First-principles data

Formula & Symmetry & Method & Remark & Energy of formation [eV/atom] \\
\hline
CuIrScMg & F-43m, No. 216 & HSE06 & - & -0.56 \\
HfScN2 & R-3m, No. 166 & LDA & doubtful: it includes the strain energy of another functional's geometry & -2.30 \\
NbTa2Si & Ama2, No. 40 & r2SCAN+D3(BJ)-ATM+SOC & - & -0.35 \\
In2Al2As3Bi & Amm2, No. 38 & r2SCAN+D3(BJ) & - & -0.31 \\
KRb3Sr4Bi4 & I4mm & PET-OMat-S (machine-learned potential) & - & -0.66 \\
Cu3Ni3Sn2 & Fmmm & HSE06 & - & -0.09 \\
Zn3Au4 & I4/mmm, No. 139 & PBEsol & - & -0.16 \\
K2Rb2SeSO6 & P3m1 & PBEsol & - & -1.65 \\
Ge4C & R3m, No. 160 & HSE06 & - & 0.53 \\
InCd2Pt9 & P-3m1, No. 164 & HSE06 & - & -0.35 \\
SnSi2O6 & C2, No. 5 & PBEsol & - & -2.37 \\
BiNbZr & I4/mmm, No. 139 & optB88-vdW & - & -0.19 \\
K2RbFrOCl2 & I4mm, No. 107 & SCAN+rVV10 & - & -1.81 \\
ZrSe3 & P21/m & rVV10 & - & -1.03 \\
Zn2SnHgTe4 & C2/m, No. 12 & PET-MAD-S 1.6 (machine-learned potential) & - & -0.22 \\
AlMo3Nb3Ta & R3, No. 146 & HSE06 & doubtful: it includes the strain energy of another functional's geometry & -0.14 \\
SnSi9 & I-4, No. 82 & PBEsol & - & 0.04 \\
Mo2TaC3 & P-6m2, No. 187 & WC & doubtful: it includes the strain energy of another functional's geometry & -0.27 \\
In2Ni & I4/mcm, No. 140 & HSE06 & - & -0.18 \\
Zn2Cd2SeTe3 & P3m1, No. 156 & r2SCAN & - & -0.56 \\
Mg3Zn5Ge4 & P-43m & r2SCAN+D3(BJ)-ATM & - & -0.09 \\
Cd8S3Se5 & R3m, No. 160 & PET-OMat-S+D3(BJ) (machine-learned potential) & - & -0.59 \\
AlCu2Ti & P4mm, No. 99 & RPA@r2SCAN & - & -0.20 \\
ZnSr2Ba2 & P4/mmm, No. 123 & PET-OMat-S (machine-learned potential) & - & -0.02 \\